Computed values

When the gas-phase dissociative electron attachment e⁻ + Hf(NMe2)2(OMe) → Hf(NMe2)(OMe)⁻ + NMe2 is calculated with r2SCAN-D4//ωB97X-D3(BJ) (remark: not checked against measurements), the thermochemical threshold at 0 K is 3.60 eV. We ran r2SCAN-D4//ωB97X-D3(BJ) on the Mn(CO)4⁺ + H + 2e⁻ channel in electron ionization of gaseous MnH(CO)4 (remark: not checked against measurements; a ground state's spin is unsure) and found that its thermochemical threshold at 0 K is 10.62 eV. When the gas-phase ion-pair formation e⁻ + AsH2(OSiMe3) → AsH(OSiMe3)⁺ + H⁻ + e⁻ is calculated with CCSD(T)//ωB97X-D3(BJ) (remark: not checked against measurements), the thermochemical threshold at 0 K is 9.84 eV. When the gas-phase dissociative electron attachment e⁻ + InMe2(NH2) → InMe2 + NH2⁻ is calculated with PBE0-D3(BJ)//ωB97X-D3(BJ) (remark: not checked against measurements), the thermochemical threshold at 0 K is 2.60 eV. We ran ωB97M-V//ωB97X-D3(BJ) on the gas-phase dissociative ionization e⁻ + InMe2(hfac) → InMe2 + hfac⁺ (rearranged) + 2 e⁻ (hfac: hexafluoroacetylacetonato) (remark: not checked against measurements) and found that its thermochemical threshold at 0 K is 14.43 eV. We ran PBE0-D3(BJ)//ωB97X-D3(BJ) on the gas-phase DEA reaction ReO3F + e⁻ → ReO2F⁻ + O (remark: not checked against measurements) and found that its thermochemical threshold at 0 K is 3.74 eV. When the gas-phase ion-pair formation e⁻ + SnCl(NMe2)2 → Sn(NMe2)2⁺ + Cl⁻ + e⁻ is calculated with B2GP-PLYP-D3(BJ)//ωB97X-D3(BJ) (remark: not checked against measurements), the thermochemical threshold at 0 K is 5.76 eV. We ran ωB97M-V//ωB97X-D3(BJ) on the gas-phase ion-pair formation e⁻ + TiOF2 → TiOF⁺ + F⁻ + e⁻ (remark: not checked against measurements) and found that its thermochemical threshold at 0 K is 10.82 eV. When the gas-phase dissociative electron attachment e⁻ + SiH3Ph → SiH3⁻ + Ph is calculated with B2GP-PLYP-D3(BJ)//ωB97X-D3(BJ) (remark: not checked against measurements), the thermochemical threshold at 0 K is 2.92 eV. When the gas-phase dissociative electron attachment e⁻ + AsH2(NEt2) → AsH2 + NEt2⁻ is calculated with B2GP-PLYP-D3(BJ)//ωB97X-D3(BJ) (remark: not checked against measurements), the thermochemical threshold at 0 K is 1.56 eV. We ran r2SCAN-D4//ωB97X-D3(BJ) on the Se(NH2)⁺ + H + 2e⁻ channel in electron ionization of gaseous SeH(NH2) (remark: not checked against measurements) and found that its thermochemical threshold at 0 K is 11.32 eV. We ran ωB97M-V//ωB97X-D3(BJ) on the Mg(NH2) + H⁻ channel of DEA to gaseous MgH(NH2) (remark: not checked against measurements) and found that its thermochemical threshold at 0 K is 2.34 eV. We ran PBE0-D3(BJ)//ωB97X-D3(BJ) on F⁺ fragment ion production via e⁻ + WF2Cl → WFCl + F⁺ + 2e⁻ in the gas phase (remark: not checked against measurements; a ground state's spin is unsure) and found that its thermochemical threshold at 0 K is 23.10 eV. We ran ωB97M-V//ωB97X-D3(BJ) on the gas-phase DEA reaction WF2Cl2 + e⁻ → WFCl2⁻ + F (remark: not checked against measurements; a ground state's spin is unsure) and found that its thermochemical threshold at 0 K is 3.54 eV. When the gas-phase dissociative electron attachment e⁻ + MoCpH(CO) → MoCp(CO)⁻ + H is calculated with ωB97M-V//ωB97X-D3(BJ) (remark: not checked against measurements; a ground state's spin is unsure), the thermochemical threshold at 0 K is 1.99 eV. When the gas-phase dissociative ionization e⁻ + InMe(NH3) → In(NH3)⁺ + CH3 + 2 e⁻ is calculated with B2GP-PLYP-D3(BJ)//ωB97X-D3(BJ) (remark: not checked against measurements), the thermochemical threshold at 0 K is 7.09 eV. When Br⁺ fragment ion production via e⁻ + SeBr(NH2) → Se(NH2) + Br⁺ + 2e⁻ in the gas phase is calculated with ωB97M-V//ωB97X-D3(BJ) (remark: not checked against measurements), the thermochemical threshold at 0 K is 13.70 eV. We ran PBE0-D3(BJ)//ωB97X-D3(BJ) on Cl⁺ fragment ion production via e⁻ + WF4Cl → WF4 + Cl⁺ + 2e⁻ in the gas phase (remark: not checked against measurements) and found that its thermochemical threshold at 0 K is 16.36 eV. We ran B2GP-PLYP-D3(BJ)//ωB97X-D3(BJ) on the gas-phase dissociative ionization e⁻ + i-C3F7CN → CF3CFCN + CF3⁺ + 2 e⁻ (parent molecule: heptafluoroisobutyronitrile) (remark: this method's mean absolute error is over its lab check's limit) and found that its thermochemical threshold at 0 K is 12.44 eV. When the gas-phase dissociative electron attachment e⁻ + GaHMeCl → GaHCl⁻ + CH3 is calculated with ωB97M-V//ωB97X-D3(BJ) (remark: not checked against measurements), the thermochemical threshold at 0 K is 1.21 eV. We ran CCSD(T)//ωB97X-D3(BJ) on the gas-phase dissociative ionization e⁻ + AlMeI2 → AlI2⁺ + CH3 + 2 e⁻ (remark: not checked against measurements) and found that its thermochemical threshold at 0 K is 10.56 eV. We ran r2SCAN-D4//ωB97X-D3(BJ) on the CaCl⁺ + Cl + 2e⁻ channel in electron ionization of gaseous CaCl2 (remark: not checked against measurements) and found that its thermochemical threshold at 0 K is 10.85 eV. When the OCH2CF3⁺ (rearranged structure) + TiCl3⁻ ion-pair channel of electron collisions with TiCl3(OCH2CF3) in the gas phase is calculated with PBE0-D3(BJ)//ωB97X-D3(BJ) (remark: not checked against measurements), the thermochemical threshold at 0 K is 9.76 eV. When the gas-phase ion-pair formation e⁻ + MoCp(OMe) → MoCp⁺ + OCH3⁻ + e⁻ is calculated with r2SCAN-D4//ωB97X-D3(BJ) (remark: not checked against measurements), the thermochemical threshold at 0 K is 9.24 eV. We ran B2GP-PLYP-D3(BJ)//ωB97X-D3(BJ) on the CrBr3⁺ + O + 2e⁻ channel in electron ionization of gaseous CrOBr3 (remark: not checked against measurements; spin-contaminated; a ground state's spin is unsure) and found that its thermochemical threshold at 0 K is 14.14 eV. We ran r2SCAN-D4//ωB97X-D3(BJ) on the gas-phase DEA reaction SnBr4 + e⁻ → SnBr3⁻ + Br (remark: not checked against measurements) and found that its thermochemical threshold at 0 K is -1.01 eV. When the gas-phase DEA reaction CF2Cl2 + e⁻ → CFCl2⁻ + F is calculated with ωB97M-V//ωB97X-D3(BJ) (remark: not checked against measurements), the thermochemical threshold at 0 K is 2.88 eV. When the gas-phase dissociative ionization e⁻ + MgI(NH2) → MgI + NH2⁺ + 2 e⁻ is calculated with ωB97M-V//ωB97X-D3(BJ) (remark: not checked against measurements), the thermochemical threshold at 0 K is 14.69 eV. We ran PBE0-D3(BJ)//ωB97X-D3(BJ) on the gas-phase ion-pair formation e⁻ + Ru(CO)4(OH2) → Ru(CO)4⁻ + H2O⁺ + e⁻ (remark: not checked against measurements) and found that its thermochemical threshold at 0 K is 10.75 eV. When the gas-phase dissociative electron attachment e⁻ + ZnCl(OMe) → Zn(OMe) + Cl⁻ is calculated with r2SCAN-D4//ωB97X-D3(BJ) (remark: not checked against measurements), the thermochemical threshold at 0 K is 0.84 eV. When the gas-phase dissociative electron attachment e⁻ + Ge(OH)(OiPr) → Ge(OH) + OiPr⁻ is calculated with ωB97M-V//ωB97X-D3(BJ) (remark: not checked against measurements), the thermochemical threshold at 0 K is 2.30 eV. When the gas-phase dissociative ionization e⁻ + CFClI2 → CClI2⁺ + F + 2 e⁻ is calculated with PBE0-D3(BJ)//ωB97X-D3(BJ), the thermochemical threshold at 0 K is 11.81 eV.